Si migration along the O–Ge–O path (Ge substituting for Si⁴⁺) at the Si(111)/SiO₂ interface (model A, around site 16, Si–O–Si angles of 139° and 152°) | PET-MAD (a learned potential) | E_form vs. the atom in crystalline Si: 2.67 eV | total-energy change for the migration step: 0.226 eV
B-doped a-Ti₀.₅₀Si₀.₅₀/Si contact (sample 1, dopant on Si site 1 in plane 5, with 4 Si neighbors) | a tunnelling model on r2SCAN (our DFT code, on VASP's structure) | log10 of the specific contact resistance in Ω cm²: -9.34
phosphorus impurity occupying germanium site 3 in plane 4, surrounded by 1 Ge and 3 Si, at an amorphous Ti₀.₅₀(Si,Ge)0.50 contact on Si₀.₅Ge₀.₅ (sample 6) | r²SCAN | ΔV (doped − undoped): -3.02 Å³ | energy retained once the dopant has been removed: 0.0016 eV | unrecovered volume change after removing the dopant (magnitude): 0.23 Å³
O_ads on W(110) covered with one monolayer of Re | r2SCAN (our DFT code) | Ead of O at 1/4 ML coverage: -3.59 eV | differential O adsorption energy from 1/4 to 1/2 ML: -3.39 eV
chemisorbed oxygen on Pd(111) dosed at 400 K with 30 L of O₂ | kinetic Monte Carlo on PET-MAD (a learned potential) | oxygen coverage: 0.62 ML
Si migration along the Si⁰–Si²⁺–O path at the Si(001)/SiO₂ interface under -7.0% strain (model A, entry 7, Si–Si = 2.40 Å, ∠Si–O–Si = 136°) | r2SCAN (CP2K, on a learned potential's structure) | E_form vs. the atom in crystalline Si: 4.06 eV | migration barrier: 0.508 eV
S for Si in plane 2 (site 4, with 4 Si as neighbours) at a contact of amorphous Ti0.33Si0.67 on Si, sample 4 | HSE06+SOC | E_seg (bulk → site): -1.85 eV | electron barrier height shift: -0.657 eV
chemisorbed oxygen on Ir(111) dosed at 450 K with 10 L of O₂ | kinetic Monte Carlo on PET-MAD (a learned potential) | oxygen coverage: 0.64 ML
a (20-21) grain boundary in Ru with its roomy atom taken out | r2SCAN (our DFT code, relaxing) | ΔE_seg per defect: -0.638 eV | grain-boundary energy γGB: 2.51 J/m^2 | excess volume per unit area: 0.653 Å | specific grain boundary resistance: 0.8106 fΩ m²
oxygen adsorbed on a single atomic layer of iridium over tungsten on platinum (111) subjected to +0.6% strain | PET-MAD (a learned potential) | Ead of O at 1/4 ML coverage: -2.37 eV | differential O adsorption energy from 1/4 to 1/2 ML: -1.94 eV | O adsorption energy (θ = 1/2 → 1 ML): -0.946 eV | frequency of the oxygen vibration normal to the surface at 1/4 ML coverage: 461 cm-1
a Σ19(116) grain boundary in Cu with C in hole 1 and C in hole 3 and C for its roomy atom | PET-MAD (a learned potential) | ΔE_seg per defect: -0.77 eV | excess volume per unit area: 0.749 Å
Se-doped a-Ti₀.₅₀Si₀.₅₀/Si contact (sample 23, dopant on Si site 1 in plane 2, with 4 Si neighbors) | a tunnelling model on r2SCAN (VASP, relaxed) | log10 of the specific contact resistance in Ω cm²: -9.41